Calculated properties

MACE-MPA-0 (machine-learned potential) run on Ti₅O (#15) finished: formation energy per atom = -0.97 eV per atom
r2SCAN+D3(BJ) run on VCl₃ (#162), atomically thin sheet, layer count 2 finished: energy of cleavage = 0.23 J/m^2
PBEsol run on Ga3Al2N2P3 (Cm), (010) surface, 3.6 Å film finished: E_vac − E_VBM = 5.86 eV
PET-MAD-S 1.6 (machine-learned potential) run on ScZr4Ru5 (P4/mmm), (110) surface, 6.8 Å film finished: E_surf = 2.45 J/m^2
r²SCAN run on Nb₂CoPt (#123), neutral cobalt vacancy (VCo), supercell of 32 atoms finished: density of electronic states g(E) within roughly 0.4 eV on either side of the Fermi level = 0.826 states/eV per atom, spin polarization near EF = -10.88 %, net spin magnetisation per cell = 6.896 Bohr magnetons, maximum local spin moment = 1.559 Bohr magnetons
r²SCAN run on NbMoAs2 (Pc) finished: density of electronic states g(E) within roughly 0.4 eV on either side of the Fermi level = 0.493 states/eV per atom, Voigt–Reuss–Hill shear modulus = 102.1 GPa, Hill-averaged Young's modulus = 258.3 GPa, Poisson's ratio (Hill) = 0.265, longitudinal wave velocity of the polycrystalline aggregate = 6.183 km s⁻¹, aggregate shear-wave velocity VS = 3.497 km s⁻¹
PBEsol run on Cs₂CuNbS₄ (#70) finished: electron effective mass m* = 2.60 m_0
r2SCAN+D3(BJ) run on HfVSe₄ (#11) finished: formation energy per atom = -1.15 eV per atom
HSE03 run on LaCo₂Ga₅ (010) (#71), 10.2 Å thin film finished: calculated band gap Eg = 0.00 eV
PBEsol run on ZrTi₂Pt₉ (#123), substitutional chromium on the titanium site (CrTi), 1 out of 4 (remark: doubtful: the average over energy may be far from the value at the Fermi level itself, and can even change the other way) finished: density of electronic states g(E) within roughly 0.4 eV on either side of the Fermi level = 0.512 states/eV per atom
r²SCAN run on AuAsTe₄ (010) (#12), 6.3 Å thin film finished: average distance from each atom to its closest neighbor = 2.723 Å, film thickness (nucleus to nucleus) = 4.192 Å, separation of the closest pair of atoms = 2.596 Å
sX-LDA run on In₃Al₂P₃As₂ (100) (#44), 6.1 Å thin film finished: electron affinity = 4.86 eV
PBEsol+SOC run on PrAgPb (10-10) (#186), 8.4 Å thin film (remark: not the ground state) finished: work function φ = 4.34 eV
r²SCAN run on Ca₂ZnCu₁₁Ge₄ (#139) finished: formation energy per atom = -0.21 eV per atom
PBEsol run on CrRu₃ (#194) finished: mean atomic volume = 12.9 Å3/atom
SOGGA run on Ni₃Ga₇ (#229), neutral gallium vacancy (VGa) (7-fold site), 40-atom supercell, Ga-rich conditions (remark: doubtful: it includes the strain energy of another functional's geometry) finished: ΔEf = 2.29 eV